With r²SCAN, we obtain for Tc₂P₃ (#12) a Tc-4d N(EF) per eV per Tc atom of 0.50 and a P-3p N(EF) per eV per P atom of 0.091.
With r²SCAN, we obtain for BaRhAl11 (C2/m) a Ba-5d N(EF) per eV per Ba atom of 0.36, a Rh-4d N(EF) per eV per Rh atom of 0.36 and an Al-3p N(EF) per eV per Al atom of 0.23.
Calculations on Zr2V4Zn3N3 (C2/c) with r²SCAN yield a Zr-4d N(EF) per eV per Zr atom of 0.51, a V-3d N(EF) per eV per V atom of 0.97, a Zn-3d N(EF) per eV per Zn atom of 0.016 and a N-2p N(EF) per eV per N atom of 0.060.
Calculations on Zr₂PdZn (#123) with r²SCAN yield a Zr-4d N(EF) per eV per Zr atom of 0.98, a Pd-4d N(EF) per eV per Pd atom of 0.25 and a Zn-3d N(EF) per eV per Zn atom of 0.012.
Calculations on Sc₃Pt₂Au (#123) with r²SCAN yield a Sc-3d N(EF) per eV per Sc atom of 0.59, a Pt-5d N(EF) per eV per Pt atom of 0.22 and an Au-5d N(EF) per eV per Au atom of 0.11.
Calculations on La8PtSe4S3 (R-3m) with r2SCAN+rVV10 yield a La-5d N(EF) per eV per La atom of 0.75, a La-4f N(EF) per eV per La atom of 0.13, a Pt-5d N(EF) per eV per Pt atom of 0.12, a Se-4p N(EF) per eV per Se atom of 0.060 and a S-3p N(EF) per eV per S atom of 0.042.
Calculations on Y₃ThRu₄ (#166) with r²SCAN yield an Y-4d N(EF) per eV per Y atom of 0.23, a Th-6d N(EF) per eV per Th atom of 0.24, a Th-5f N(EF) per eV per Th atom of 0.074 and a Ru-4d N(EF) per eV per Ru atom of 0.50.
With r²SCAN, we obtain for Ag₄Ga₃ (#148) an Ag-4d N(EF) per eV per Ag atom of 0.058, a Ga-4s N(EF) per eV per Ga atom of 0.097 and a Ga-4p N(EF) per eV per Ga atom of 0.38.
Calculations on YbPd(CO₃)₂ (#2) with r²SCAN yield an Yb-5d N(EF) per eV per Yb atom of 0.026, an Yb-4f N(EF) per eV per Yb atom of 2.93, a Pd-4d N(EF) per eV per Pd atom of 1.18, a C-2p N(EF) per eV per C atom of 0.019 and an O-2p N(EF) per eV per O atom of 0.12.
Calculations on BaPt6Si4 (P1) with r²SCAN yield a Ba-5d N(EF) per eV per Ba atom of 0.27, a Pt-5d N(EF) per eV per Pt atom of 0.23 and a Si-3p N(EF) per eV per Si atom of 0.31.
With r²SCAN, we obtain for NiPt₂Zn₃ (#164) a Ni-3d N(EF) per eV per Ni atom of 0.73, a Pt-5d N(EF) per eV per Pt atom of 0.27 and a Zn-3d N(EF) per eV per Zn atom of 0.008.
With r2SCAN+rVV10, we obtain for ordered Y₃PTe₁.₅S₀.₅ (#12) an Y-4d N(EF) per eV per Y atom of 0.61, a P-3p N(EF) per eV per P atom of 0.069, a Te-5s N(EF) per eV per Te atom of 0.005, a Te-5p N(EF) per eV per Te atom of 0.087 and a S-3p N(EF) per eV per S atom of 0.043.
With r²SCAN, we obtain for Ti₃Cu₃N (#227) a Ti-3d N(EF) per eV per Ti atom of 1.31, a Cu-3d N(EF) per eV per Cu atom of 0.19 and a N-2p N(EF) per eV per N atom of 0.039.
Calculations on La₂IrPd₃Al₄ (#115) with r²SCAN yield a La-5d N(EF) per eV per La atom of 1.05, a La-4f N(EF) per eV per La atom of 0.098, an Ir-5d N(EF) per eV per Ir atom of 0.55, a Pd-4d N(EF) per eV per Pd atom of 0.24 and an Al-3p N(EF) per eV per Al atom of 0.69.
With r²SCAN, we obtain for Ca2Pd3Ge2 (C2/m) a Ca-3d N(EF) per eV per Ca atom of 0.17, a Pd-4d N(EF) per eV per Pd atom of 0.16, a Ge-4s N(EF) per eV per Ge atom of 0.020 and a Ge-4p N(EF) per eV per Ge atom of 0.38.
With r²SCAN, we obtain for CaRh₂Zn₃ (#191) a Ca-3d N(EF) per eV per Ca atom of 0.19, a Rh-4d N(EF) per eV per Rh atom of 0.30 and a Zn-3d N(EF) per eV per Zn atom of 0.008.
Calculations on ZrNi₈Zn₃ (#156) with r²SCAN yield a Zr-4d N(EF) per eV per Zr atom of 0.62, a Ni-3d N(EF) per eV per Ni atom of 1.03 and a Zn-3d N(EF) per eV per Zn atom of 0.010.
Calculations on Heusler Ni2HfAl (Fm-3m) with r²SCAN yield a Ni-3d N(EF) per eV per Ni atom of 0.70, a Hf-5d N(EF) per eV per Hf atom of 0.72 and an Al-3p N(EF) per eV per Al atom of 0.36.
Calculations on SrAu₁₀Ge₂ (#69) with r²SCAN yield a Sr-4d N(EF) per eV per Sr atom of 0.24, an Au-5d N(EF) per eV per Au atom of 0.090, a Ge-4s N(EF) per eV per Ge atom of 0.16 and a Ge-4p N(EF) per eV per Ge atom of 0.40.
Calculations on Y₄BiPTe₂ (#10) with r2SCAN+rVV10 yield an Y-4d N(EF) per eV per Y atom of 0.69, a Bi-6s N(EF) per eV per Bi atom of 0.005, a Bi-6p N(EF) per eV per Bi atom of 0.098, a P-3p N(EF) per eV per P atom of 0.057, a Te-5s N(EF) per eV per Te atom of 0.004 and a Te-5p N(EF) per eV per Te atom of 0.088.
Calculations on NiAuAl₄ (#123) with r²SCAN yield a Ni-3d N(EF) per eV per Ni atom of 0.27, an Au-5d N(EF) per eV per Au atom of 0.064 and an Al-3p N(EF) per eV per Al atom of 0.35.
Calculations on ZrIn₂ (#65) with r²SCAN yield a Zr-4d N(EF) per eV per Zr atom of 0.70, an In-5s N(EF) per eV per In atom of 0.033 and an In-5p N(EF) per eV per In atom of 0.13.
Calculations on LiLaGe₂ (#62) with r²SCAN yield a La-5d N(EF) per eV per La atom of 0.50, a La-4f N(EF) per eV per La atom of 0.062, a Ge-4s N(EF) per eV per Ge atom of 0.014 and a Ge-4p N(EF) per eV per Ge atom of 0.16.
With r²SCAN, we obtain for antiperovskite Y3TlC (Pm-3m) an Y-4d N(EF) per eV per Y atom of 0.081, a Tl-6s N(EF) per eV per Tl atom of 0.00, a Tl-6p N(EF) per eV per Tl atom of 0.019 and a C-2p N(EF) per eV per C atom of 0.005.